Simulation summary

| Crystal | Space group | Theory | Remark | Result |
|---|---|---|---|---|
| trigonal cesium silver palladium chloride CsAgPdCl6 | P312 | r²SCAN with spin–orbit coupling | - | spin-orbit-induced spin splitting in the valence band 6 meV; energy separation of the spin-split conduction bands 1 meV |
| triclinic C18H22Cl4N6O4Pt | P-1 | r²SCAN+rVV10 | - | ΔEf -0.19 eV per atom |
| tetragonal Ni-Pd-Cu compound NiPd5Cu4 | P4/mmm | DFT (r2SCAN) | - | ΔEf -0.09 eV per atom |
| tetragonal Sc-Mn-Pt compound ScMnPt6 | P4/mmm | DFT (r2SCAN) | metallic, and in good metals electrons carry most of the heat | PBEsol Wiedemann-Franz electronic thermal conductivity κel at 300 K 49 W m-1 K-1; bulk modulus divided by modulus of rigidity 2.38; compressional wave velocity 4.49 km s⁻¹; transverse sound velocity 2.33 km s⁻¹; average sound velocity 2.61 km s⁻¹; θD 313 K; κL,min 0.82 W m-1 K-1 |
| orthorhombic C6H3Br3N2 | Pca21 | r²SCAN+rVV10 | - | DOS effective mass md* of the conduction band 4.1 mₑ; effective density of states in the conduction band at 300 K 2.1e+20 cm^-3; energy separation between the two lowest conduction bands 0.00 eV; hole effective mass 16 mₑ; m*_DOS,h 11 mₑ; Nv at 300 K 9.5e+20 cm^-3 |
| Ni2Sc2O7 | Fd-3m | r²SCAN+U | - | effective mass of electrons 0.98 mₑ |
| VMn4Ru | C2 | DFT (r2SCAN) | - | magnetization M 0.00 μ_B/atom |
| Sc4Ni2Ga5 | P2/m | DFT (r2SCAN) | - | nearest-neighbour Ni–Ni distance 2.50 Å; minimum nickel–gallium bond distance d_min 2.52 Å; minimum scandium–nickel bond distance d_min 2.61 Å; nearest-neighbour Ga–Ga distance 2.62 Å |
| LiAg5F6 | C2/m | r²SCAN shifted to the HSE06 gap | - | refractive index nearly perpendicular to (100) at a wavelength of 589 nm 1.96; RI at 589 nm (6° from the c axis) 1.98; refractive index along the b axis at 589 nm 1.99 |
| triclinic C19H15N3 | P-1 | r²SCAN+rVV10 | - | calculated minimum direct band gap 3.04 eV |
| tetragonal scandium zirconium tin carbide Sc2ZrSnC | P4/mmm | DFT (r2SCAN) | - | R(450 nm) 44 %; R(550 nm) 42 %; R(633 nm) 47 %; R(650 nm) 48 % |
| rhombohedral Mn3 O24 P6 Sn2 V1 | R3 | hybrid DFT (HSE06) | - | largest sphere-integrated Mn moment magnitude 4.23 Bohr magnetons; largest sphere-integrated V moment magnitude 0.78 Bohr magnetons |
| orthorhombic Ba-Zn-Bi compound Ba2ZnBi3 | Pmm2 | r²SCAN+rVV10 | - | real dielectric function ε1(633 nm) 3.5; imaginary part of the dielectric function at 633 nm 14 |
| tetragonal Sr-Pt-In compound SrPtIn5 | P4/mmm | DFT (r2SCAN) | - | bare intraband plasma frequency ħω_p 5.40 eV; minimum Drude plasma frequency over polarization directions 4.98 eV; lowest plasmon energy 11.59 eV; localized surface plasmon resonance quality factor −ε1/ε2 at 633 nm 0.73; solar absorptance at zero transmittance 30 %; light transmittance τv of a 10 nm layer 22 % |
| C9H3Co2FO6 | C2/c | r²SCAN+rVV10 | - | maximum spin moment within an atomic sphere 2.53 Bohr magnetons; energy change from the most favourable altermagnetic order to the most favourable competing order -3.0 meV per magnetic atom |
| monoclinic thallium calcium cerium selenide Tl3Ca2CeSe6 | C2/m | r²SCAN+rVV10 | - | average Bader volume of Tl 29.1 Å^3; average Bader volume of Ca 14.0 Å^3; average Bader volume of Ce 19.6 Å^3; average Bader volume of Se 34.6 Å^3 |
| Sr2Mg3Zn2 | C2/m | DFT (r2SCAN) | - | g(EF) 0.63 per eV per atom |
| rhombohedral lanthanum rhodium platinum boride La2RhPt6B | R-3m | DFT (r2SCAN) | - | average Bader volume of La 20.3 Å^3; average Bader volume of Rh 17.8 Å^3; average Bader volume of Pt 20.3 Å^3; average Bader volume of B 5.2 Å^3 |
| GdHoO2Se | P3m1 | DFT (r2SCAN) | - | V/N 17.5 A^3/atom |
| Y3Cu2In | P4/mmm | DFT (r2SCAN) | - | R(450 nm) 47 %; R(550 nm) 45 %; R(633 nm) 47 %; R(650 nm) 47 % |
| rhombohedral Sc-Zr-Zn compound Sc2Zr3Zn2 | R3m | DFT (r2SCAN) | - | real dielectric function ε1(633 nm) 2.5; imaginary part of the dielectric function at 633 nm 29 |
| V3Ru4Cu | R-3m | DFT (r2SCAN) | - | C11 422 GPa; C12 205 GPa; C13 178 GPa; C33 427 GPa; C44 102 GPa; C14 -20.2 GPa |
| CsKHgS2 | Cmme | r²SCAN+rVV10 | - | average Bader volume of Cs 42.2 Å^3; average Bader volume of K 21.2 Å^3; average Bader volume of Hg 29.2 Å^3; average Bader volume of S 37.3 Å^3 |
| rhombohedral zinc cobalt fluoride ZnCoF6 | R-3 | r²SCAN+U | - | calculated minimum direct band gap 2.09 eV |